- W2MoGe2Si4 (Fmm2, orthorhombic), vanadium substitutional on tungsten (next to 2 Ge and 8 Si), 1/6 substitution: r²SCAN+SOC DOS within ~0.4 eV of EF 0.209 states/eV per atom
- (10-10) anti-NiAs-type rhodium monoboride surface, slab thickness = 11.6 Å: PBE+rVV10L DOS within ~0.2 eV of EF 0.194 states/eV per atom
- MgZn2In2O6 (R3m, rhombohedral), nitrogen substitutional on oxygen (N_O) (next to 1 In and 3 Zn), 16.7% N doping: PBEsol (remark: doubtful) total magnetization of the cell 0.357 μB, largest atomic spin magnetic moment 0.109 μB
- L12 scandium trialuminide, neutral missing scandium atom (v_Sc), Sc-rich case, periodic cell with 32 atoms: r2SCAN formation enthalpy 2.61 eV
- (11-20) AgCuGa2O4 surface (P-6m2, hexagonal), slab thickness = 6.0 Å: PBEsol conduction band minimum below the vacuum level 4.36 eV
- Zn3Si2GeN6 (P31m), In substituting for Si, 1 in 6: r2SCAN substitutional energy 2.45 eV
- ZrSi, (010) film, about 10 Å thick: revPBE theoretical energy gap 0.00 eV
- Sb2S2BrI, 2D sheet: HSEsol theoretical largest gap near EF 2.441 eV, theoretical energy separation between the highest filled and lowest empty states 2.441 eV
- (0001) ilmenite-type magnesium metastannate surface, slab thickness = 18.6 Å: LDA conduction band minimum below the vacuum level 3.29 eV
- W3GeSi5 (C2, monoclinic): LAK theoretical Eg^dir 0.795 eV
- TaNbW2Se8 (P-6m2, hexagonal), neutral missing tungsten atom (v_W), 36-atom supercell, referenced to the pure elements: PBE+D3(BJ) formation enthalpy 4.93 eV
- (010) In3PAsSb surface (Cm, monoclinic), slab thickness = 8.7 Å: PBEsol ionization potential (IP) 4.90 eV